Simulation summary

When cubic Ra2EuTeO6 in Fm-3m is calculated with r2SCAN meta-GGA, the V_zz at the Ra nucleus is 0.00 ×10²¹ V/m², the V_zz at the Eu nucleus is 0.00 ×10²¹ V/m², the V_zz at the Te nucleus is 0.00 ×10²¹ V/m², the V_zz at the O nucleus is 9.42 ×10²¹ V/m², the (V_xx − V_yy)/V_zz at the O site is 0.00 and the magnitude of the O quadrupole coupling constant is 5.83 MHz.